tetragonal BrH5Rb2Sn2 [P4/mmm, no. 123], at 1 GPa / DFT (PBE) / cell parameter a 4.522 angstrom / c-axis lattice parameter 10.43 angstrom / mass per unit volume 3.841 g/cc / mean NN distance 2.452 angstrom / smallest first-neighbour distance of tin 2.036 angstrom / distance from tin to the furthest atom in its first coordination sphere 2.263 angstrom
RuNiGe2 [P21], -1.5% biaxial strain in the (010) plane / DFT (PBE) / cell parameter a 4.685 angstrom / b lattice parameter 4.924 angstrom / c-axis lattice parameter 4.740 angstrom / mass per unit volume 9.265 g/cc / mean NN distance 2.430 angstrom / smallest first-neighbour distance of ruthenium 2.444 angstrom
HfTi3Si4 [Pmmm], -1% uniaxial strain along [010] / DFT (PBEsol) / cell parameter a 3.695 angstrom / b lattice parameter 4.192 angstrom / c-axis lattice parameter 7.638 angstrom / mass per unit volume 6.098 g/cc / mean NN distance 2.638 angstrom / smallest first-neighbour distance of silicon 2.611 angstrom
GaInAl2N4 [P4/mmm], at 2 GPa / DFT (PBEsol) / cell parameter a 3.031 angstrom / c-axis lattice parameter 8.506 angstrom / mass per unit volume 6.258 g/cc / mean NN distance 2.035 angstrom / smallest first-neighbour distance of nitrogen 1.996 angstrom / distance from nitrogen to the furthest atom in its first coordination sphere 2.257 angstrom
tetragonal AuMn2Zn [P4/mmm, no. 123] / DFT (PBE) (remark: not the ground state) / cell parameter a 3.174 angstrom / c-axis lattice parameter 6.121 angstrom / mass per unit volume 10.02 g/cc / mean NN distance 2.693 angstrom
orthorhombic CdSeTeZn [Pmm2, no. 25], +2% uniaxial strain along [010] / DFT (PBEsol) / cell parameter a 4.269 angstrom / b lattice parameter 4.371 angstrom / c-axis lattice parameter 18.02 angstrom / mass per unit volume 5.695 g/cc / mean NN distance 2.590 angstrom / smallest first-neighbour distance of selenium 2.496 angstrom
Zn2STe [P-4m2], -1.5% biaxial strain in the (110) plane / DFT (PBE) / cell parameter a 4.125 angstrom / c-axis lattice parameter 5.710 angstrom / mass per unit volume 4.967 g/cc / mean NN distance 2.462 angstrom / smallest first-neighbour distance of zinc 2.411 angstrom / distance from zinc to the furthest atom in its first coordination sphere 2.614 angstrom
cubic barium yttrium niobate [Fm-3m, no. 225] / DFT (PBEsol) / cell parameter a 8.406 angstrom / mass per unit volume 6.178 g/cc / mean NN distance 2.208 angstrom / smallest first-neighbour distance of barium 2.974 angstrom / distance from barium to the furthest atom in its first coordination sphere 2.974 angstrom [lab value: a = 8.436 Å, density 6.11 g/cm³]
trigonal Ge3Si [P3m1, no. 156] / DFT (PBEsol) / cell parameter a 3.965 angstrom / c-axis lattice parameter 13.01 angstrom / mass per unit volume 4.612 g/cc / mean NN distance 2.423 angstrom
Zr3Mo2N5 [R-3m], -0.5% biaxial strain in the (0001) plane / DFT (PBEsol) / cell parameter a 3.152 angstrom / c-axis lattice parameter 38.07 angstrom / mass per unit volume 8.147 g/cc / mean NN distance 2.209 angstrom / smallest first-neighbour distance of molybdenum 2.189 angstrom / distance from molybdenum to the furthest atom in its first coordination sphere 2.190 angstrom
Ge2Sb2SeTe4 [Cm], +1.6% biaxial strain in the (001) plane / DFT (PBEsol) / cell parameter a 13.36 angstrom / b lattice parameter 6.033 angstrom / c-axis lattice parameter 9.344 angstrom / mass per unit volume 6.091 g/cc / mean NN distance 2.797 angstrom / smallest first-neighbour distance of antimony 2.924 angstrom
trigonal Mo2ReS8W [P3m1, no. 156] / PBE+D3(BJ) / cell parameter a 3.149 angstrom / c-axis lattice parameter 24.01 angstrom / mass per unit volume 6.592 g/cc / mean NN distance 2.400 angstrom